Computed values

- Cu2CN2 (I4/mmm): B3LYP computed min. direct gap 3.397 eV
- MgCdZn₂O₄ (P3m1), at 16 gigapascals: HSE06@PBE computed min. direct gap 2.126 eV